Calculated properties

## Mo3WSe12 (Cm)
vdW-DF-cx results
remark: doubtful: it includes the strain energy of another functional's geometry
formation enthalpy: -0.05 eV atom⁻¹

## Sc4AlSiNO8 (P21/c)
MACE-MPA-0 (machine-learned potential) results
formation enthalpy: -3.22 eV atom⁻¹

## SnCu2P2 (P-3m1)
PET-MAD-S 1.6 (machine-learned potential) results
formation enthalpy: 0.00 eV atom⁻¹

## ScBiTe3 (R3m)
PET-OMAD-S (machine-learned potential) results
formation enthalpy: -0.33 eV atom⁻¹

## Ni2PtTiGe2 (P4mm)
HSE06 hybrid DFT results
formation enthalpy: -0.49 eV atom⁻¹

## ordered In0.4Ga0.6P0.8Sb0.2 (Cm)
r2SCAN meta-GGA results
formation enthalpy: -0.37 eV atom⁻¹

## Zn3Cu2O5 (Immm)
DFT (PBEsol) results
formation enthalpy: -0.82 eV atom⁻¹

## AlNiRh (Fmmm)
DFT (PBEsol) results
formation enthalpy: -0.24 eV atom⁻¹

## LiIrS2 (P-3m1)
r2SCAN meta-GGA results
formation enthalpy: -0.91 eV atom⁻¹

## CaAl2Te4 (I422)
HSE06 hybrid DFT results
formation enthalpy: -0.91 eV atom⁻¹

## P2AsSe2 (C2/m)
r2SCAN+D3(BJ) results
formation enthalpy: 0.05 eV atom⁻¹

## Hf4TeSe3 (Cc), Cc order with 50% unlike pairs
DFT (PBEsol) results
formation enthalpy: -1.09 eV atom⁻¹

## Mn3S2Te (P63mc)
SevenNet-l3i5 (machine-learned potential) results
formation enthalpy: -0.37 eV atom⁻¹

## PtHf3Se7Te (P3m1)
r2SCAN+rVV10 results
formation enthalpy: -1.26 eV atom⁻¹

## Zn2Rh3Lu3Mg (Amm2)
r2SCAN meta-GGA results
formation enthalpy: -0.73 eV atom⁻¹

## Na2LaYTe4 (P2/m)
BLYP results
remark: doubtful: it includes the strain energy of another functional's geometry
formation enthalpy: -1.50 eV atom⁻¹

## Ga3Cu3SiSe8 (P-4)
r2SCAN meta-GGA results
formation enthalpy: -0.56 eV atom⁻¹

## CuNi2Pt4Co (P4mm)
r2SCAN meta-GGA results
formation enthalpy: -0.15 eV atom⁻¹

## SnCd2PbSe4 (C2)
PET-OMAD-S (machine-learned potential) results
formation enthalpy: -0.48 eV atom⁻¹

## As2SbTe3 (P-3m1)
MS2 results
remark: doubtful: it includes the strain energy of another functional's geometry
formation enthalpy: 0.01 eV atom⁻¹

## Ga12Hf (Fm-3m)
rSCAN results
remark: doubtful: it includes the strain energy of another functional's geometry
formation enthalpy: 0.33 eV atom⁻¹

## Ag5Ba (P6/mmm)
r2SCAN meta-GGA results
formation enthalpy: -0.17 eV atom⁻¹

## post-perovskite magnesium metagermanate (Cmcm)
PBEsol+D3(BJ) results
remark: doubtful: it includes the strain energy of another functional's geometry
formation enthalpy: -2.21 eV atom⁻¹
experiment: MgGeO3 (phase not stated): formation enthalpy -1208.3 kJ/mol (298 K)

## ordered AlP0.625As0.375 (Amm2), Amm2 order with 54% unlike pairs
DFT (PBEsol) results
formation enthalpy: -0.52 eV atom⁻¹

## PbSn3Se2Te2 (Fmm2)
PET-OMat-S (machine-learned potential) results
formation enthalpy: -0.37 eV atom⁻¹

## Cs2MnBr4 (I4/mmm)
r2SCAN meta-GGA results
remark: not the ground state
formation enthalpy: -1.84 eV atom⁻¹

## ordered Sr0.5Ca0.5NiAl3 (Amm2)
DFT-LDA results
remark: doubtful: it includes the strain energy of another functional's geometry
formation enthalpy: -0.38 eV atom⁻¹

## WTaO5 (C2/c)
LAK results
remark: doubtful: it includes the strain energy of another functional's geometry
formation enthalpy: -2.65 eV atom⁻¹

## Mo3NbTa2 (I4/mmm), I4/mmm order with 67% unlike pairs
PET-OMat-S (machine-learned potential) results
formation enthalpy: -0.15 eV atom⁻¹

## TiTaSe4 (P-3m1)
DFT-LDA results
remark: doubtful: it includes the strain energy of another functional's geometry
formation enthalpy: -0.98 eV atom⁻¹

## Pb2GeS4 (P21/m)
MACE-MPA-0 (machine-learned potential) results
formation enthalpy: -0.45 eV atom⁻¹

## Ga2Se3S2 (Cm)
MACE-MPA-0+D3(BJ) (machine-learned potential) results
formation enthalpy: -0.40 eV atom⁻¹